## PtAl2 [Fm-3m], C on Pt's site
DFT (r2SCAN) results
remark: not checked against measurements
formation energy above that of the most favorable C site, at the Pt-rich extreme where the formation energy of a native defect falls to zero: 0.00 eV
formation energy above that of the most favorable C site, at the Al-rich extreme where the formation energy of a native defect falls to zero: 0.00 eV
relative formation energy of C (most stable site = 0) at chemical potentials midway between the two limits: 0.00 eV

## hydroxylated α-Al2O3(0001), with 15.3 bridging OH per nm², Si atom (in C4H12NSi; bonded to 2 H and N, and to O of the surface) of the adsorbed product of the step O-H* + SiH2(NEt2)2 → O-SiH2(NEt2)* + HNEt2, coverage 0.73 per nm²
r2SCAN on r2SCAN+rVV10 geometries results
remark: the product may have lower forms
atoms-in-molecules (AIM) charge on Si in the ground state: 2.92 e
Bader charge of Si with the core hole (hole charge included): 2.56 e
core-hole-induced increase in the adsorbate's Bader electron count (overestimates CT): 0.28

## gas-phase ion-pair formation e⁻ + Mo(CNMe) → Mo⁺ + CNMe⁻ (as loosely held pieces) + e⁻, CNMe: methyl isocyanide
CCSD(T)//ωB97X-D3(BJ) results
remark: not checked against measurements; a ground state's spin is unsure
Eth (thermochemical, 0 K): 7.85 eV

## ZB gallium monoarsenide, Ti_{i} diffusion, path: the lowest for long-range travel, charge +1
DFT (r2SCAN) results
remark: this method missed its lab check
activation volume for migration (positive when the barrier increases with pressure): 11.9 Å³
strain derivative of the migration barrier for biaxial strain in the (001) plane (tensile positive), minimum over orientations: -63 meV/%
maximum ∂Em/∂ε_biax over orientations, (001) plane, tensile strain positive: -58 meV/%
lower limit over orientations of the slope of hopping barrier versus tensile strain, uniaxial loading along [110]: -54 meV/%
largest (most positive) strain coefficient of the migration energy among orientations, under uniaxial tension along [110]: -2 meV/%

## the gas-phase dissociative electron attachment e⁻ + MoO(OEt) → Mo(OEt) + O⁻
CCSD(T)//ωB97X-D3(BJ) results
remark: not checked against measurements; some of this molecule's thresholds have a large triples correction
Eth (thermochemical, 0 K): 5.51 eV

## clean C54-TiSi2(001), reaction HfCl4 → HfCl3* + Cl* at a full inhibitor layer of butanal (bound by butanal → C4H7O* + H*; 3.8 per nm²), less one molecule per cell,, A = 1.57 nm², P = 10 Pa
transition-state theory on r2SCAN+rVV10 results
remark: not checked against measurements; other bonds change too; the inhibitors move aside, over an unknown barrier; the product can fall back, so it assumes a further step that takes 1 s; the slab has a lower form; with estimated vibrations
log10 of the net rate per site in s⁻¹ at 150 °C, for this reaction in the absence of competing ones: 4.1
log10 of the net rate per site in s⁻¹ at 250 °C, for this reaction in the absence of competing ones: 3.8
log10 of the net rate per site in s⁻¹ at 350 °C, for this reaction in the absence of competing ones: 2.8

## molybdenum [Im-3m, no. 229], Cr substituting for Mo at the unstable stacking fault for 1/2[1-11] slip on (110)
DFT (r2SCAN) results
remark: not checked against measurements; the guest's magnetic state differs between sites
segregation energy at the site closest to the fault plane (negative = bound): -0.184 eV
change in fault energy per 1% of sites, estimated for a dilute random solid solution: -10.3 mJ/m²

## reaction of [Ag(H2O)4]⁺ with C6H4N3⁻ in water yielding dissolved [Ag(C6H4N3)(H2O)] plus 3 H2O, ligand, in any protonation state: benzotriazole
ωB97M-V/SMD//B3LYP-D4 with 12 explicit outer waters results
remark: this method missed its lab check; the method's mean absolute error on like measurements is 1.8 log units
log K for binding at 25 °C: 3.0
ΔrG⦵(25 °C): -17.0 kJ mol⁻¹

## zincblende Al0.83Sc0.17N with 8.33% Gd cation substitution, fully relaxed Al36Sc8Gd4N48 supercell, one special quasi-random structure
r2SCAN+rVV10 results
remark: not checked against measurements
relative energy (wurtzite phase = 0): 83.9 meV per formula unit

## CH2NH2_ads → CH2NH_ads + H_ads on silicon-terminated tetragonal MoSi2(112)
rev-vdW-DF2 results
remark: this method missed its lab check; the surface itself rearranges
intrinsic activation energy of the surface step, from the adsorbed reactant: 1.04 eV

## initially clean InP(110) after adsorption of 10.9 H atoms per nm², lateral cell area of 1.47 nm²
r2SCAN+rVV10 results
remark: a rebuilt layer, which a real surface needn't reach
pre-modification mean Bader charge, lifted surface In bonded to 2 added H: 0.87 e
final mean Bader charge on lifted surface In with 2 bonds to added H: 1.04 e
average pre-modification In–P bond distance over the unbroken backbonds of lifted surface In coordinated to 2 added H: 2.509 Å
In–P bond length following modification, averaged over the intact back bonds of raised surface In bonded to 2 added H: 2.631 Å

## Si32P4O74 model of phosphosilicate glass with one phosphorus atom per eight silicon atoms, one HCl molecule, single-cell bottleneck in a ring containing 9 silicon, 1 phosphorus and 10 oxygen atoms, center-to-nearest-atom distance 2.14 Å in the pristine glass, closest approach 2.06 Å between H and O
rev-vdW-DF2 on r2SCAN+rVV10 geometries results
remark: not checked against measurements; the glass is a bond-switching model; for the intact gas, which may also react with the glass; a lower path may be missing
Ea for permeation (highest transition state on the easiest route through the glass vs. the free gas): 1.22 eV
activation energy for diffusion, from the most stable site to the top of the easiest path through the glass: 1.64 eV